crystal; symmetry; functional; per-atom electron population of the occupied Y(4d) states; mean energy of the filled yttrium 4d states measured from the Fermi level [eV]; per-atom electron population of the occupied Ni(3d) states; mean energy of the filled nickel 3d states measured from the Fermi level [eV]
Y3Ni4; Cmcm; r2SCAN; 2.2; -2.19; 8.9; -1.92